First-principles data

With DFT-r2SCAN, we obtain for He_i in dinickel boride (#140) a binding energy for single-He insertion of -5.01 eV, an excess volume of the cell with one added He atom over the pristine cell of 6.9 Å³ and a net cell magnetic moment change ΔM for one added He atom of 0.00 Bohr magnetons.
With DFT-r2SCAN, we obtain for He_i in Nb3AlC (#63) a binding energy for single-He insertion of -3.64 eV, an excess volume of the cell with one added He atom over the pristine cell of 3.2 Å³ and a net cell magnetic moment change ΔM for one added He atom of 0.00 Bohr magnetons.
Calculations on interstitial He in Zr3Al3C5 (P63/mmc) with DFT-r2SCAN yield a binding energy for single-He insertion of -2.06 eV, an excess volume of the cell with one added He atom over the pristine cell of 3.3 Å³ and a net cell magnetic moment change ΔM for one added He atom of 0.00 Bohr magnetons.
With DFT-r2SCAN, we obtain for He_i in InGaN2 (#26) a binding energy for single-He insertion of -1.36 eV, an excess volume of the cell with one added He atom over the pristine cell of 3.1 Å³ and a net cell magnetic moment change ΔM for one added He atom of 0.00 Bohr magnetons.
With DFT-r2SCAN, we obtain for interstitial He in La3PbSn6 (Cmmm) a binding energy for single-He insertion of -1.29 eV, an excess volume of the cell with one added He atom over the pristine cell of 9.5 Å³ and a net cell magnetic moment change ΔM for one added He atom of 0.00 Bohr magnetons.
With DFT-r2SCAN, we obtain for He_i in MgZr3N (#221) a binding energy for single-He insertion of -2.97 eV, an excess volume of the cell with one added He atom over the pristine cell of 5.2 Å³ and a net cell magnetic moment change ΔM for one added He atom of 0.00 Bohr magnetons.
With r2SCAN+rVV10, we obtain for interstitial He in In3Te2 (R-3m) a binding energy for single-He insertion of -0.83 eV, an excess volume of the cell with one added He atom over the pristine cell of 10.4 Å³ and a net cell magnetic moment change ΔM for one added He atom of 0.00 Bohr magnetons.
Calculations on He_i in Zr2AlN (#194) with DFT-r2SCAN yield a binding energy for single-He insertion of -2.08 eV, an excess volume of the cell with one added He atom over the pristine cell of 5.4 Å³ and a net cell magnetic moment change ΔM for one added He atom of 0.00 Bohr magnetons.
Calculations on He_i in IrGe (#62) with DFT-r2SCAN (remark: in a cell of 16 atoms) yield a binding energy for single-He insertion of -2.68 eV and an excess volume of the cell with one added He atom over the pristine cell of 7.4 Å³.
With DFT-r2SCAN, we obtain for He_i in Ba2ZnGa (#11) a binding energy for single-He insertion of -0.57 eV, an excess volume of the cell with one added He atom over the pristine cell of 6.2 Å³ and a net cell magnetic moment change ΔM for one added He atom of 0.04 Bohr magnetons.
With DFT-r2SCAN, we obtain for He_i in TaW (#65) a binding energy for single-He insertion of -4.49 eV, an excess volume of the cell with one added He atom over the pristine cell of 5.3 Å³ and a net cell magnetic moment change ΔM for one added He atom of 0.00 Bohr magnetons.
With DFT-r2SCAN, we obtain for interstitial He in Y3Zn2Al3 (Cmcm) (remark: in a cell of 32 atoms) a binding energy for single-He insertion of -1.12 eV and an excess volume of the cell with one added He atom over the pristine cell of 3.6 Å³.
Calculations on He_i in HfTi2N4 (#63) with DFT-r2SCAN (remark: in a cell of 28 atoms) yield a binding energy for single-He insertion of -3.01 eV and an excess volume of the cell with one added He atom over the pristine cell of 9.1 Å³.
With DFT-r2SCAN, we obtain for He_i in MgHf4N5 (#87) a binding energy for single-He insertion of -4.09 eV, an excess volume of the cell with one added He atom over the pristine cell of 5.5 Å³ and a net cell magnetic moment change ΔM for one added He atom of 0.00 Bohr magnetons.
Calculations on interstitial He in CaIrCu (Imma) with DFT-r2SCAN yield a binding energy for single-He insertion of -2.08 eV, an excess volume of the cell with one added He atom over the pristine cell of 6.2 Å³ and a net cell magnetic moment change ΔM for one added He atom of -0.13 Bohr magnetons.
Calculations on interstitial He in Ti4TaN4 (I4/m) with DFT-r2SCAN (remark: in a cell of 18 atoms) yield a binding energy for single-He insertion of -3.80 eV and an excess volume of the cell with one added He atom over the pristine cell of 3.8 Å³.